α-cristobalite SiO2(101) with a trimethylsiloxy grafting density of 2.4 nm⁻² and 2.4 OH groups per nm², band of the antisymmetric deformation of CH3 bonded to Si (6 modes per cell) at the reacting site before the step O-H* + HfCl4 → O-HfCl3* + HCl, 1.6 nm² surface cell by r²SCAN+rVV10 (remark: not checked against measurements; one of several forms of this termination) -> infrared intensity (per cell, field normal to the surface) 4.4 km/mol
H-terminated Ge(110) (apart from the reaction site), band of the Ge-H stretch of GeH bonded to three Ge (one mode per cell) beside the reacting site before the step AsH3(g) → AsH2* + H* (at two bonded surface atoms (bare Ge and bare Ge)), 1.4 nm² surface cell by r²SCAN+rVV10 -> harmonic wavenumber 2020 cm-1, anharmonic wavenumber (Morse estimate) 1939 cm-1, harmonic wavenumber with D in place of H 1438 cm-1
monoclinic ZrO2 in P21/c, substitutional Mg impurity at the Zr site complexed with a substitutional Nb impurity at the Zr site, lowest-energy structure taken separately for each charge by DD-r²SCAN (remark: not checked against measurements) -> lowest principal value of the elastic dipole (positive if it expands the crystal) (charge -1, Fermi level at the valence band top) -9.8 eV, middle principal value of the elastic dipole (positive if it expands the crystal) (charge -1, Fermi level at the valence band top) -4.8 eV, highest principal value of the elastic dipole (positive if it expands the crystal) (charge -1, Fermi level at the valence band top) -2.7 eV
diamond (C), Mg-vacancy complex, charge +1, spin 3/2, about C2h symmetry, nucleus: C with 4 C at 1.53 to 1.55 Å, 2.4 Å from the atom with the most spin, mean of 2 alike by HSE06 (remark: a state with opposed spins is lower; the ground state is unsure) -> isotropic ¹³C hyperfine coupling a 8.34 MHz, axial ¹³C hyperfine coupling b (A∥ = a + 2b) 1.60 MHz, net spin on the atom (in its Voronoi cell) 0.034 electrons, net s spin on the atom (in its PAW sphere) 0.004 electrons, net p spin on the atom (in its PAW sphere) 0.023 electrons
the reactant complex of the gas-phase oxidative addition Rh(hfac)(CO) + SiH2Cl2 → RhH(SiHCl2)(hfac)(CO), singlet; hfac: hexafluoroacetylacetonate by ωB97M-V//ωB97X-D3(BJ) (remark: not checked against measurements) -> enthalpy at 298 K relative to the separated reactants -104.8 kJ/mol
(0001) surface of β-Si3N4 terminated by NH2 (6.0 nm⁻²) and NH (6.0 nm⁻²), etch step (*N)ZrF3 + HF(g) + H2O(g) → *NH + H2O(g) + ZrF4(g) (HF breaking the last Zr-N back bond, with H2O as the proton's relay; once the site has reacted with 2 HF; Zr in place of the reacting Si atom; the site also has a dative bond to *NH2), cell area 1.50 nm² by HSE06-D3(BJ)//r²SCAN+rVV10 (remark: not checked against measurements) -> co-adsorption energy of both molecules before reaction (negative if bound) -1.47 eV, reaction energy (from the separated reactants to the separated products) 0.51 eV, reaction energy (from the separated reactants to the adsorbed products, before desorption) -1.96 eV, desorption energy of both gaseous products 2.47 eV
Si dangling bond (backed by three C) with P in place of the Si near the interface of nitrided SiO2 on the polar faces of 4H-SiC, 0.7 Å into 4H-SiC from interface 1, Si face (0001) of 4H-SiC against nitrided SiO2 by TASK (remark: one site in one model; shallow levels aren't counted) -> stable charge with the Fermi level at the VBM of 4H-SiC 1 e, stable charge with the Fermi level at the CBM of 4H-SiC 0.00 e
Ga dangling bond back-bonded to three N atoms near the HfO2/GaN(0001) interface, 0.7 Å into the GaN from interface 1, the Ga face, (0001), of GaN against HfO2, total charge 0, reaction: Ga• + H2O → Ga-OH + H by r2SCAN (remark: one path at one site in one model; the released atom ends up bonded, not free; a doubtful saddle; no saddle lies above both ends; not checked against measurements) -> energy of the transition state relative to the neutral dangling bond alone and H2O in the gas 0.21 eV
Si3H8 adsorbed on the O-precovered (12.9 nm⁻²), Si-terminated (112) surface of tetragonal WSi2, supercell area of 1.24 nm² by rev-vdW-DF2 (remark: the surface itself rearranges; it may split as it lands; may include a further rebuilding of the surface) -> longest Si-H bond length within the adsorbate 1.54 Å, Si-Si bond length within the adsorbate 2.35 Å
α-Al2O3, substitutional Ge impurity at the Al site complexed with a substitutional Zn impurity at the Al site, lowest-energy structure taken separately for each charge by HSE06 (remark: the pair may not be bound; its two charges lie on unlike sites or axes; not checked against measurements) -> transition level above the valence band top at a hydrostatic volume change of -1.5% (0/-2) 6.318 eV, transition level above the valence band top at a hydrostatic volume change of +1.5% (0/-2) 6.024 eV, transition level above the valence band top at -2% biaxial strain in the (001) plane (0/-2) 6.503 eV, transition level above the valence band top at +2% biaxial strain in the (001) plane (0/-2) 5.620 eV, transition level above the valence band top at -1% strain under uniaxial stress along [100] in the most favourable orientation (0/-2) 6.217 eV, transition level above the valence band top at +1% strain under uniaxial stress along [100] in the most favourable orientation (0/-2) 6.056 eV
bare C54-TiSi2(001), C atom (bonded to N and 3 C; C-N 1.49 Å, C-C 1.53 to 1.54 Å) of intact adsorbed W(NtBu)2(NMe2)2, coverage 0.64 per nm² by RPBE ΔSCF on r²SCAN+rVV10 geometries (remark: not checked against measurements; the thin slab distorts; the surface is metastable, as it has a lower form; partly dissociated, with a bond stretched by over 18%; a bond of the surface opens) -> core-level C 1s binding-energy shift (relative to C bonded to N and 3 C in gaseous W(NtBu)2(NMe2)2, after adding the adsorbate-free surface's work function) -1.64 eV
amorphous In-Ga-Zn oxide (In:Ga:Zn = 5:1:3), O atom (neighbours Ga at 1.89 Å (which has 4 O), Zn at 2.02 Å (4 O), In at 2.24 Å (6 O), In at 2.35 Å (5 O); 3.54 Å from the defect) at an O vacancy with one H 3.7 Å away (charge +1; as H on metal; the missing O was bonded to 3 In and 1 Zn; the metals nearest to the vacant site are Zn at 1.6 Å, In at 2.1 Å, In at 2.6 Å, Zn at 3.0 Å and In at 3.0 Å) by HSE06 on r²SCAN geometries (remark: such values missed their lab check; a learned potential made the glass; the sign means little, as η is near 1) -> quadrupole coupling C_Q of ¹⁷O 1.29 MHz, field-gradient asymmetry η 0.97